{"compound": "low-density amorphous structure of InGaZnO4 at 5.53 grams per cubic centimetre", "system": "Zn atom (bonded to 4 O; 3.67 Å from the defect) at an O vacancy holding one H (charge -1; as H on metal; the missing O was bonded to 1 In, 1 Ga and 2 Zn; nearest metals Zn at 1.9 Å, Ga at 1.9 Å, In at 2.3 Å, Zn at 2.4 Å and Ga at 3.5 Å)", "method": "HSE06 on r2SCAN geometries", "remark": "such values missed their lab check; a learned potential made the glass; it may ionize in a larger cell; metals trap two of the electrons, and in HSE06 such forms are almost never as stable as charge +1", "zinc-67 quadrupolar coupling C_Q [MHz]": 19.4}